First-principles data

Crystal, Space group, System, Method, Remark, Result, measured
Y3Al5Si(30-32) surface, #189, -, GGA-PBEsol, -, surface energy γ 1.34 J/m², -
ZnBe3Te4(310) surface, #215, -, r²SCAN+rVV10, perhaps lowered by a distortion, surface energy γ 0.72 J/m², -
MgMoO4, #167, -, r²SCAN, -, bulk elastic modulus 85 GPa, -
SnMo2O8, #14, -, vdW-DF3-opt2, -, cell volume per atom 12.2 Å³/atom, -
LiGaSi2SeS(0001) surface, #164, -, r²SCAN+rVV10, -, surface energy γ 0.13 J/m², -
Ni12B3P, Pm, "(111) surface, no spin", GGA-PBEsol, -, surface energy γ 2.49 J/m², -
CrO(OH), #31, -, r²SCAN+U, -, formation energy -1.92 eV atom⁻¹, Cr2O3(H2O) (phase not stated): formation enthalpy = -360 kcal/mol (298 K)
In2Ta4O11, #167, -, r²SCAN, -, crystallographic density D_x 8.75 g/cm^3; ΔE vs. competing phases 50 meV/atom; cohesive energy per atom 6.68 eV atom⁻¹, -
Ga2O3, Ia-3, temperature: 300, r²SCAN, -, lattice contribution to the c-axis thermal conductivity at 300 K from Boltzmann transport theory at the r2SCAN level 9.11 W/m·K; r2SCAN isotope effect P = (κ_pure − κ_nat)/κ_nat on the lattice thermal conductivity at 300 K 0.9 %, "Ga2O3 (β, C2/m): thermal conductivity = 21 W/(m K)"
LiMgCr(PO4)2, Cm, -, r²SCAN+U, -, formation energy -2.66 eV atom⁻¹, -
CaLa2PdAu5In3, #119, -, "r²SCAN, from the optical spectrum", -, ħω_p (Drude) 4.87 eV, -
Cu5ZnPt2O8, #71, temperature: 300, Boltzmann equation in the hybrid HSE06, -, "mean phonon Γ/ω (HSE06, 300 K) 1.3 %; fractional contribution of the wave-like channel to κ_ph at T = 300 K (BTE, HSE06 force constants) 1.35 %", -